{"compound": "a-InGaZnO4 model prepared by cooling at 3 K/ps", "system": "O atom (bonded to 1 In, 1 Ga and 1 Zn at 1.82 to 2.12 Å), pristine, quenched model 5", "method": "HSE06 on r2SCAN geometries", "remark": "such values missed their lab check; a learned potential made the glass", "¹⁷O quadrupole coupling C_Q (eQV_zz/h) [MHz]": 3.98}